Simulation summary

1. a-SiCN:H with 39 at.% H (modeled as Si36N22C28H54), reaction Si-N + H2S → Si-SH + H-N of one molecule with one Si-N bond, at one reaction site screened for a low transition-state energy, with a 1.77 Å bond, first shell of attacked Si: 2 N and 2 C, of leaving N: 1 H and 2 Si at 116° and 118° from that bond: r²SCAN+rVV10 (remark: not checked against measurements; the glass is a bond-switching model) energy of the molecule beside the bond before it reacts (relative to the free gas and the empty glass) -0.43 eV